Simulation summary

| Crystal | Symmetry | Theory | Result |
|---|---|---|---|
| WSb2O6 | P21, no. 4 | r2SCAN + spin-orbit coupling | spin splitting ΔEVB 0.00 meV; valence-band spin-splitting coefficient α 0.10 eV Å; spin splitting of the conduction band 190 meV; conduction-band spin-splitting coefficient α 0.80 eV Å |
| V3W2Mo3 | Immm, no. 71 | r2SCAN | spectral reflectance R(λ) at 450 nm 58 %; spectral reflectance R(λ) at 550 nm 57 %; spectral reflectance R(λ) at 633 nm 60 %; spectral reflectance R(λ) at 650 nm 60 % |
| La2NiRh3Sb4 | P-4m2, no. 115 | r2SCAN | avg. Bader charge (La) 1.59 e; avg. Bader charge (Ni) -0.27 e; avg. Bader charge (Rh) -0.90 e; avg. Bader charge (Sb) -0.05 e |
| Er6NiI10 | P-1, no. 2 | r2SCAN+rVV10 | principal component of the electric field gradient at the nickel site -1.23 ×10²¹ V/m²; ηQ(Ni) 0.42; Ni quadrupolar coupling magnitude 4.82 MHz; highest Ni NQR frequency 2.48 MHz |